{"compound": "monoclinic HfO2", "space_group": "P2_1/c, no. 14", "system": "La at the Hf position complexed with a Cu interstitial, net magnetization 1 μB (q = -1), 0 μB (q = -2)", "method": "HISS", "remark": "one charge is never the lowest (negative U); such barriers missed their lab check, and real ones can be far lower", "classical electron trapping barrier from configuration-coordinate potential energy curves, defect charge -1 before capture [eV]": 0.00, "ΔEb for e⁻ capture (Marcus), initial charge state -1 [eV]": 0.00}
{"compound": "α-quartz SiO2", "space_group": "P3221", "system": "B on Si's site next to P on Si's site, net spin 1 μB at charge -1 and 0 μB at charge -2, in a metastable form at charge -2", "method": "r2SCAN + one-dimensional multiphonon theory with HSE06 coupling", "remark": "one charge is never the lowest (negative U); the pair isn't bound at some charges; the repulsion is overstated; such values missed their lab check badly, and real capture can be far faster", "direct NMP electron capture cross section, 300 K, charge state -1 [cm²]": 5.4e-21}